perovskite phase of NaTaO3, (001) film at 0% biaxial strain, space group Pnma
functional: r2SCAN+rVV10
remark: not checked against measurements
normalized projection of the VBM onto O atoms: 0.98
Ta character of the CBM: 0.95
O character of the CBM: 0.05

rutile TiO2, (001) film strained 50% of the way to the lattice of IrO2, space group P42/mnm
functional: r2SCAN+rVV10
remark: not checked against measurements
normalized projection of the VBM onto O atoms: 0.98
Ti character of the CBM: 0.97